Computed values

## MgNi2O3 in Immm
optPBE-vdW results
remark: not the ground state
magnetic moment per atom: 0.64 μ_B/atom

## trirutile O₆Ta₂V
EV93 results
remark: not the ground state
magnetic moment per atom: 0.33 μ_B/atom

## C₃Si₂V in Cm
r2SCAN results
magnetic moment per atom: 0.17 μ_B/atom

## CoNiCu in P3m1, at 12 GPa
rSCAN results
magnetic moment per atom: 0.80 μ_B/atom

## Fe5B2 in Cmmm
r2SCAN results
magnetic moment per atom: 1.75 μ_B/atom

## 1T-Se₂V in P-3m1
HSEsol results
magnetic moment per atom: 0.36 μ_B/atom

## BaSe₃V in Pm-3m
r2SCAN-L results
magnetic moment per atom: 0.23 μ_B/atom

## FePPd in P4/nmm
revTPSS results
magnetic moment per atom: 0.27 μ_B/atom

## fcc H₂Np, +2.4% equibiaxial strain in (001)
rVV10 results
remark: not the ground state
magnetic moment per atom: 1.32 μ_B/atom

## Cd₂FePt₃ in P4/mmm
PBEsol+SOC results
magnetic moment per atom: 0.59 μ_B/atom

## CrIr₆Ta in P4/mmm
PBEsol+SOC results
magnetic moment per atom: 0.15 μ_B/atom

## AgCr₂Se₄ in Fd-3m, ↑↑ spin arrangement
PBEsol results
magnetic moment per atom: 0.75 μ_B/atom

## β-MnO₂ in P4₂/mnm
BEEF-vdW results
magnetic moment per atom: 0.00 μ_B/atom

## O₆RuScSr₂ in C2/m
PBEsol results
magnetic moment per atom: 0.29 μ_B/atom

## AgCrTeF2 in P4/mmm, spins up-up-down
r2SCAN results
magnetic moment per atom: 0.23 μ_B/atom

## MnZn₁₂ in Im-3
HSE06 results
magnetic moment per atom: 0.29 μ_B/atom